Calculated properties

Compound & System & Theory & Remark & Unrelaxed trap level (-1 → 0, initial-state geometry) above the valence band top of amorphous InGaZnO4 [eV] & Reorganisation energy released in charge state 0 after vertical charge transition from -1 [eV] & ΔQ (0/-1) [amu^½ Å] \\
\hline
N on O's site near the interface of amorphous Al2O3 on amorphous InGaZnO4 & 5.2 Å into the amorphous Al2O3 from interface 2, at a site bonded to 3 Al & HSE06 & one site in one model; this method missed its lab check; includes rebonding & 0.40 & 2.20 & 7.5 \\